According to DFT-HSE06, orthorhombic CsBiMn₄Te₃ (No. 38) has a largest atomic moment of 4.46 μB, a magnetisation of 0.00 T and a lead of parallel spins over the best other order of -210 meV per magnetic atom.
At the DFT-r2SCAN level, tetragonal Ga₅RuO₄ (No. 123) shows a largest atomic moment of 0.62 μB, a magnetisation of 0.00 T and a lead of parallel spins over the best other order of -12 meV per magnetic atom.